Computed values

formula & space group & case & functional & remark & result & lab value \\
\hline
SrGa2O4 & Pnma & on the lattice of SrAl2O4 & DFT (r2SCAN) & without LO-TO splitting & top zone-centre optical mode 699 cm-1 & - \\
H4FeO2Br2 & C2/m & - & AM05+U+SOC & - & magnetization M 0.44 μB/atom & - \\
Ga2BN2P & Imm2, #44 & -1% uniaxial strain parallel to [001] & DFT (r2SCAN) & - & lowest zone-center optical phonon frequency (negative if imaginary) 187.9 cm-1; orientation-averaged phonon thermal conductivity at 300 K 87.15 W/mK; isotopically pure lattice thermal conductivity κ_pure at 300 K, averaged over x, y and z 93.61 W/mK & - \\
CsBaSb & P4/nmm, #129 & - & DFT (r2SCAN) & - & m_e* 0.28 mₑ & - \\
BaSnS3 & R-3c, #167 & - & MACE-MPA-0 (machine-learned potential) & - & bulk modulus B_0 50 GPa & - \\
MnAl & P4/mmm & - & MACE-MPA-0 (machine-learned potential) & - & lowest zone-center optical phonon frequency (negative if imaginary) 260.8 cm-1 & - \\
VIrRh & P63/mmc, #194 & - & DFT (LDA) & - & DOS near E_F (about ±0.2 eV) 0.875 states/eV per atom & - \\
gallium mononitride (GaN) & R3m, #160 & +0.8% (0001) biaxial strain & DFT-PBEsol & - & lowest zone-center optical phonon frequency (negative if imaginary) 87.46 cm-1; average electronic part of the relative permittivity 6.050; static refractive index n(0) averaged over directions 2.460; linear birefringence (e-ray index minus o-ray index) 0.001 & unstrained GaN (hexagonal, P63mc): refractive index 2.33 (at 1240 nm, at 1 eV); unstrained GaN (wurtzite, P63mc): electronic permittivity 5.35 (high-frequency) \\